[PET-OMAD-S (machine-learned potential)] TlZnSbBr6 (P312): formation energy per atom = -0.83 eV atom⁻¹
[DFT (PBEsol)] TaV3Cu4 (Pmm2): DOS within ~0.2 eV of E_F = 0.637 states/eV per atom